Simulation summary

Compound & Case & Method & Remark & Result \\
\hline
zircon-type ZrSiO$_{4}$ & N$_{\mathrm{O}}$ defect, charge -1, atom: O with 1 Si at 1.64 Å and 2 Zr at 2.08 to 2.32 Å, 2.5 Å from the defect & PBEsol ΔSCF on r2SCAN geometries & such values missed their lab check & O 1s BE shift vs. pristine crystal -0.61 eV \\
surface reaction Zn(C$_{2}$H$_{5}$)_ad → Zn_ad + C$_{2}$H$_{5}$_ad on Ir(111) & - & r2SCAN+rVV10//rev-vdW-DF2 & this method puts whole depositions too far uphill & energy change of the surface reaction, each species adsorbed on its own -0.25 eV \\